First-principles data

Task: estimate the LAK result for Ti4N (Pm-3m).
Answer: calculated energy gap 0.0 eV